Q: What does DFT (r2SCAN) give for Ac4O2S3F2 (space group P-3m1, no. 164) (T = 600 K)?
A: The lattice contribution to the thermal conductivity is 2.1 W/(m K), the κ_L (isotopically pure) is 2.1 W/(m K), the phonon thermal conductivity κ_ph in grains of size 100 nm is 1.7 W/(m K), the phonon thermal diffusivity is 1.2 mm²/s, the volumetric heat capacity at constant volume is 1.85 MJ/(m³ K) and the heat-capacity-weighted anharmonic linewidth (% of frequency) is 4.5.

Q: What does DFT (r2SCAN) give for intermetallic ScNbNi2Sn2 (space group R3m, no. 160) (T = 600 K)?
A: The phonon thermal conductivity along the a axis is 6.0 W/(m K), the κ_L,b is 6.0 W/(m K) and the lattice thermal conductivity along the c axis is 5.1 W/(m K).

Q: What does DFT (r2SCAN) give for stannic oxide (space group Pbcn, no. 60) (T = 600 K)?
A: The phonon thermal conductivity along the a axis is 8.8 W/(m K), the κ_L,b is 10 W/(m K) and the lattice thermal conductivity along the c axis is 8.1 W/(m K).

Q: What does DFT (r2SCAN) give for the magnesium palladium platinum oxide MgPdPt2O6 (space group Cmmm, no. 65) (T = 300 K)?
A: The phonon thermal conductivity along the a axis is 29 W/(m K), the κ_L,b is 20 W/(m K) and the lattice thermal conductivity along the c axis is 40 W/(m K).

Q: What does r2SCAN+rVV10 give for GaPSe2S2 (space group P1, no. 1) (T = 600 K)?
A: The phonon thermal conductivity along the a axis is 2.2 W/(m K), the κ_L,b is 2.1 W/(m K) and the lattice thermal conductivity along the c axis is 2.7 W/(m K).

Q: What does DFT (r2SCAN) give for lithium metaborate dihydrate (space group Pbca, no. 61) (T = 300 K)?
A: The phonon thermal conductivity along the a axis is 3.1 W/(m K), the κ_L,b is 2.6 W/(m K) and the lattice thermal conductivity along the c axis is 3.0 W/(m K).

Q: What does DFT (r2SCAN) give for the strontium yttrium manganese sulfide Sr2YMnS5 (space group Cmc21, no. 36) (T = 300 K)?
A: The lattice contribution to the thermal conductivity is 1.4 W/(m K), the κ_L (isotopically pure) is 1.4 W/(m K), the phonon thermal conductivity κ_ph in grains of size 100 nm is 1.2 W/(m K), the phonon thermal diffusivity is 0.89 mm²/s, the volumetric heat capacity at constant volume is 1.61 MJ/(m³ K) and the heat-capacity-weighted anharmonic linewidth (% of frequency) is 3.0.

Task: estimate the DFT (r2SCAN) result for Ho3CuGeS7 (space group P63) (at 300 K).
Answer: lattice contribution to the thermal conductivity 1.9 W/(m K), κ_L (isotopically pure) 1.9 W/(m K), phonon thermal conductivity κ_ph in grains of size 100 nm 1.3 W/(m K), phonon thermal diffusivity 1.0 mm²/s, volumetric heat capacity at constant volume 1.87 MJ/(m³ K) and heat-capacity-weighted anharmonic linewidth (% of frequency) 2.2

Task: estimate the r2SCAN+rVV10 result for gallium(II) sulfide (space group C2/m, no. 12) (T = 600 K).
Answer: lattice contribution to the thermal conductivity 5.5 W/(m K), κ_L (isotopically pure) 5.6 W/(m K), phonon thermal conductivity κ_ph in grains of size 100 nm 3.9 W/(m K), phonon thermal diffusivity 3.0 mm²/s, volumetric heat capacity at constant volume 1.85 MJ/(m³ K) and heat-capacity-weighted anharmonic linewidth (% of frequency) 1.5

Q: What does r2SCAN+U give for SrMnTeO6 (space group P312, no. 149) (T = 300 K)?
A: The phonon thermal conductivity along the a axis is 12 W/(m K), the κ_L,b is 12 W/(m K) and the lattice thermal conductivity along the c axis is 5.7 W/(m K).

Q: What does DFT (r2SCAN) give for Ca2TeF2 (space group I4/mmm, no. 139) (T = 300 K)?
A: The lattice contribution to the thermal conductivity is 4.0 W/(m K), the κ_L (isotopically pure) is 4.0 W/(m K), the phonon thermal conductivity κ_ph in grains of size 100 nm is 3.1 W/(m K), the phonon thermal diffusivity is 2.0 mm²/s, the volumetric heat capacity at constant volume is 1.95 MJ/(m³ K) and the heat-capacity-weighted anharmonic linewidth (% of frequency) is 2.5.

Q: What does r2SCAN+U give for SrMn(SeO4)2 (space group R-3, no. 148) (T = 300 K)?
A: The phonon thermal conductivity along the a axis is 1.0 W/(m K), the κ_L,b is 1.0 W/(m K) and the lattice thermal conductivity along the c axis is 1.0 W/(m K).

Task: estimate the DFT (r2SCAN) result for Ba2Ta6O15(SeO3)2 (space group C2/m) (at 300 K).
Answer: phonon thermal conductivity along the a axis 2.2 W/(m K), κ_L,b 2.6 W/(m K) and lattice thermal conductivity along the c axis 1.6 W/(m K)

Q: What does DFT (r2SCAN) give for the iron thorium sulfide FeTh2S5 (space group C2/c, no. 15) (T = 300 K)?
A: The lattice contribution to the thermal conductivity is 1.9 W/(m K), the κ_L (isotopically pure) is 1.9 W/(m K), the phonon thermal conductivity κ_ph in grains of size 100 nm is 1.4 W/(m K), the phonon thermal diffusivity is 1.1 mm²/s, the volumetric heat capacity at constant volume is 1.78 MJ/(m³ K) and the heat-capacity-weighted anharmonic linewidth (% of frequency) is 3.0.

Task: estimate the r2SCAN+rVV10 result for copper(II) selenite (space group P21/c, no. 14) (T = 300 K).
Answer: phonon thermal conductivity along the a axis 4.3 W/(m K), κ_L,b 4.4 W/(m K) and lattice thermal conductivity along the c axis 6.5 W/(m K)

Q: What does DFT (r2SCAN) give for the lanthanum gallium nitride La2GaN3 (space group C2/c, no. 15) (T = 300 K)?
A: The lattice contribution to the thermal conductivity is 2.7 W/(m K), the κ_L (isotopically pure) is 2.7 W/(m K), the phonon thermal conductivity κ_ph in grains of size 100 nm is 2.0 W/(m K), the phonon thermal diffusivity is 1.2 mm²/s, the volumetric heat capacity at constant volume is 2.22 MJ/(m³ K) and the heat-capacity-weighted anharmonic linewidth (% of frequency) is 2.8.